DFT results

r2SCAN+rVV10 gives F-43m ZnTe(110) on a R-3c LaAlO<sub>3</sub>(11-20) substrate an ideal work of separation (W<sub>sep</sub>) of 0.69 J/m^2, a shortest interfacial contact distance of 1.97 Å and an interface dipole of 0.90 eV.
r2SCAN+rVV10 predicts that C2/c Ta<sub>2</sub>O<sub>5</sub>(100) on a Fm-3m PbTe(111) substrate has an ideal work of separation (W<sub>sep</sub>) of 0.36 J/m^2, a shortest interfacial contact distance of 2.84 Å and an interface dipole of 0.54 eV.
r2SCAN+rVV10 predicts that Imma Zn<sub>2</sub>SnO<sub>4</sub>(010) [spinel (110)] on a F-43m InAs(110) substrate has an ideal work of separation (W<sub>sep</sub>) of 1.55 J/m^2, a shortest interfacial contact distance of 2.11 Å and an interface dipole of -0.06 eV.
r2SCAN+rVV10 gives P2<sub>1</sub>/m MoTe<sub>2</sub>(001) on a C2/c SrSiO<sub>3</sub>(10-1) substrate (remark: this method failed a lab check: work of separation) an ideal work of separation (W<sub>sep</sub>) of 0.24 J/m^2.
r2SCAN+rVV10 gives Ia-3 Sc<sub>2</sub>O<sub>3</sub>(110) on a P-4m2 Si<sub>3</sub>Ge(112) [diamond structure (110)] substrate an ideal work of separation (W<sub>sep</sub>) of 1.17 J/m^2, a shortest interfacial contact distance of 1.69 Å and an interface dipole of -2.18 eV.
r2SCAN+rVV10 predicts that Al<sub>3</sub>Sc(111)/AlF<sub>3</sub>(10−10) (rhombohedral trifluoride type) (remark: this method failed a lab check: a work of adhesion's change between two substrates) has a separation work of 0.80 J/m^2, a work of adhesion (limited to the metal's work of cohesion) of 0.80 J/m^2 and an equilibrium wetting angle θ<sub>eq</sub> of 118 degrees.
r2SCAN+rVV10 predicts that P6/mmm YSi<sub>2</sub>(10-10) on a Pnma PbCl<sub>2</sub>(100) substrate (remark: this method failed a lab check: work of separation) has an ideal work of separation (W<sub>sep</sub>) of 0.48 J/m^2.
r2SCAN+rVV10 predicts that Fm-3m Au(111) on a Pmn2<sub>1</sub> Cu<sub>2</sub>ZnSiS<sub>4</sub>(110) substrate (remark: this method failed a lab check: work of separation) has an ideal work of separation (W<sub>sep</sub>) of 0.72 J/m^2.
r2SCAN+rVV10 predicts that Pm-3m PrHg(111) on a Pbcn W<sub>2</sub>C(010) substrate has an ideal work of separation (W<sub>sep</sub>) of 3.61 J/m^2, a shortest interfacial contact distance of 2.54 Å and a work function of PrHg minus that of W<sub>2</sub>C of -1.84 eV.
r2SCAN+rVV10 predicts that Pmn2<sub>1</sub> Cu<sub>2</sub>MgSiSe<sub>4</sub>(110) on a P6<sub>3</sub>mc ZnO(10-10) substrate has an ideal work of separation (W<sub>sep</sub>) of 0.73 J/m^2, a shortest interfacial contact distance of 1.86 Å and an interface dipole of 0.04 eV.
r2SCAN+rVV10 predicts that Sb(0001) on Li3PO4(010) (lithiophosphate structure) (remark: this method failed a lab check: a work of adhesion's change between two substrates) has a separation work of 0.24 J/m^2, a work of adhesion (limited to the metal's work of cohesion) of 0.24 J/m^2 and an equilibrium wetting angle θ<sub>eq</sub> of 102 degrees.
r2SCAN+rVV10 gives P-6m2 WN(10-10) on a P-4m2 HgCdTe<sub>2</sub>(001) [zincblende (100)] substrate (remark: this method failed a lab check: work of separation) an ideal work of separation (W<sub>sep</sub>) of 0.36 J/m^2.
r2SCAN+rVV10 predicts that F-43m GaSb(110) on a R-3c AlF<sub>3</sub>(11-20) substrate has an ideal work of separation (W<sub>sep</sub>) of 0.43 J/m^2, a shortest interfacial contact distance of 2.01 Å and an interface dipole of -1.65 eV.
r2SCAN+rVV10 gives Fm-3m Na<sub>2</sub>O(110) on a Pbca ZnAs(010) substrate an ideal work of separation (W<sub>sep</sub>) of 0.97 J/m^2, a shortest interfacial contact distance of 1.86 Å and an interface dipole of -1.92 eV.
r2SCAN+rVV10 gives Fm-3m ScSe(100) on a Pbam PbZrO<sub>3</sub>(001) substrate (remark: this method failed a lab check: work of separation) an ideal work of separation (W<sub>sep</sub>) of 1.02 J/m^2.
r2SCAN+rVV10 predicts that Na(110)/NiSi(111) (MnP type) has a separation work of 1.47 J/m^2, a work of adhesion (limited to the metal's work of cohesion) of 0.53 J/m^2, an equilibrium wetting angle θ<sub>eq</sub> of 0 degrees and an equilibrium interfacial distance d<sub>0</sub> of 1.97 Å.